Simulation summary

We ran DFT-LDA on tetragonal Zn₃Se₂Te(100) [I4̄m2, #119] (slab thickness = 8.2 Å) and found that its E_vac − E_CBM is 3.94 eV.

We ran HSE on the (11-20) surface of Sc6TeO12 [R-3] (9.2 Å film) and found that its E_vac − E_CBM is 1.55 eV.

When trigonal BaIrGaO₆(112̄0) [P312, #149] (slab thickness = 7.8 Å) is calculated with r²SCAN, the E_vac − E_CBM is 5.82 eV.

We ran vdW-DF2 on trigonal CsMnInCl₆(112̄0) [P312, #149] (slab thickness = 13.1 Å) and found that its E_vac − E_CBM is 4.74 eV.

We ran HISS on monoclinic YSc₂N₃(100) [P2₁/m, #11] (slab thickness = 16.9 Å) and found that its E_vac − E_CBM is 2.47 eV.

When tetragonal CaLa₂ThN₄(100) [I4/mmm, #139] (slab thickness = 12.8 Å) is calculated with GGA-PBEsol, the E_vac − E_CBM is 2.04 eV.

We ran DFT-LDA on the (001) surface of RbZnI3 [C2/m] (17.5 Å film) and found that its E_vac − E_CBM is 2.62 eV.

We ran HISS+SOC on monoclinic Pb₃S₂I₂(110) [C2/m, #12] (slab thickness = 12.3 Å) and found that its E_vac − E_CBM is 3.84 eV.

When trigonal Be₃ZnCd₂Se₃Te₃(101̄0) [P31m, #157] (slab thickness = 12.2 Å) is calculated with revTPSS, the E_vac − E_CBM is 3.51 eV.

When the (101) surface of alpha-TeO2 [P41212] (8.1 Å film) is calculated with r²SCAN, the E_vac − E_CBM is 3.50 eV.

When the (010) surface plane of orthorhombic NaO (disodium peroxide) [Immm, #71] (slab thickness = 12.1 Å) is calculated with r²SCAN, the E_vac − E_CBM is 2.13 eV.

When a sheet of VOF3 [Cmc21] (2 layers) is calculated with HSE06+D3, the E_vac − E_CBM is 6.04 eV.

When tetragonal InAlP₂(110) [I4̄2d, #122] (slab thickness = 4.0 Å) is calculated with N12, the E_vac − E_CBM is 3.42 eV.

We ran r²SCAN on triclinic BaSn₂Te₃(010) [P1̄, #2] (slab thickness = 20.9 Å) and found that its E_vac − E_CBM is 4.65 eV.

We ran r2SCAN+SOC on the (11-20) surface of CsNdS2 [R-3m] (4.2 Å film) and found that its E_vac − E_CBM is 3.21 eV.

When an atomically thin sheet of orthorhombic MoSeTe [Pnnm, #58] (layer count 2) is calculated with OFR2, the E_vac − E_CBM is 3.78 eV.

We ran HSEsol on a (11-20) film of Cs2KI3 (about 10 Å thick ({110} on the underlying cubic axes)) and found that its E_vac − E_CBM is 1.44 eV.

When the (0001) surface plane of rhombohedral Bi₂S₃ (bismuth sulphide) [R3̄c, #167] (slab thickness = 9.3 Å) is calculated with HSE, the E_vac − E_CBM is 3.39 eV.

When monoclinic BeZn₃SeTe₃(010) [Cm, #8] (slab thickness = 10.3 Å) is calculated with r2SCAN+D4, the E_vac − E_CBM is 3.29 eV.

We ran DFT-LDA on hexagonal Ca₃InN₃(0001) [P6₃/m, #176] (slab thickness = 10.0 Å) and found that its E_vac − E_CBM is 3.60 eV.

When the (001) surface of ZrS2 [Fd-3m] (7.7 Å film) is calculated with GGA-PBEsol, the E_vac − E_CBM is 5.23 eV.

We ran PBEsol+D3(BJ) on the (001) surface of BaTeO4 [P21/c] (13.5 Å film) and found that its E_vac − E_CBM is 2.78 eV.

We ran LDA+SOC on an atomically thin sheet of trigonal LaPtI [P3̄m1, #164] (layer count 2) and found that its E_vac − E_CBM is 4.16 eV.

We ran r2SCAN+D3(BJ) on the (100) surface plane of monoclinic SrSeO₃ (strontium selenite) [P2₁/m, #11] (slab thickness = 16.9 Å) and found that its E_vac − E_CBM is 1.05 eV.

When a slab model of the (100) surface of SrZnAsF (≈8 Å thick, As → Sb substitution at the outermost As sites) is calculated with r²SCAN, the E_vac − E_CBM is 2.61 eV.

We ran HSE on orthorhombic Rb₂NiSb₂(100) [Cmcm, #63] (slab thickness = 7.3 Å) and found that its E_vac − E_CBM is 1.59 eV.

When orthorhombic CaBi₂O₄(010) [Fdd2, #43] (slab thickness = 6.0 Å) is calculated with GGA-PBEsol, the E_vac − E_CBM is 2.86 eV.

We ran HSE on an atomically thin sheet of monoclinic AuTlBr₄ [C2/m, #12] (layer count 2) and found that its E_vac − E_CBM is 5.58 eV.

We ran GGA-PBEsol on cubic Cs₂CeI₆(111) [Fm3̄m, #225] (slab thickness = 20.3 Å) and found that its E_vac − E_CBM is 4.93 eV.

When tetragonal BaAl₂Te₄(101) [P4/nbm, #125] (slab thickness = 7.8 Å) is calculated with HISS, the E_vac − E_CBM is 3.10 eV.

We ran DFT-LDA on the (101) surface plane of tetragonal Zn₂SiO₄ (zinc orthosilicate) [I4̄2m, #121] (slab thickness = 4.0 Å) and found that its E_vac − E_CBM is 4.51 eV.

When an atomically thin sheet of monoclinic Hf₂ZrTiSe₈ [C2/m, #12] (1-layer slab) is calculated with r2SCAN+D3(BJ), the E_vac − E_CBM is 5.32 eV.